First-principles data

With PBEsol, we obtain for NbWCN in P3m1 (+0.75% biaxial strain in the (0001) plane) a theoretical band gap of 0.00 eV.

Calculations on Ba2Mg17Co4 in I-42m with PBE yield a formation energy of 0.08 eV per atom.

Calculations on WC-type molybdenum monophosphide (at 1.5 GPa) with PBEsol yield a resistivity times mean free path, ρλ (in the basal plane) of 12.39 10⁻¹⁶ Ω m² and a resistivity times mean free path, ρλ (along c) of 8.902 10⁻¹⁶ Ω m².

Calculations on FeCoB2 in Pmn21 (+0.75% biaxial strain in the (001) plane) with PET-OMat-S (machine-learned potential) yield an energy relative to the unstrained cell of 1.284 meV/atom and a mean in-plane stress, positive in tension of 3.454 GPa.

Calculations on NaBH8O7 in P-1 with PBE+D3(BJ) yield a mean electron effective mass of 2.53 electron masses.

Calculations on Ti2VTa2C5 in R-3m (+0.75% biaxial strain in the (0001) plane) with PBEsol yield a theoretical band gap of 0.00 eV.

Calculations on W3TiS2Se6 in Pm with PBE (remark: doubtful: it includes the strain energy of another functional's geometry) yield a formation energy of -0.66 eV per atom.

With r2SCAN, we obtain for LaSO in Cmce (+1.5% uniaxial strain along [100]) (remark: doubtful) a hole mass (harmonic mean over directions) of 0.866 m_e.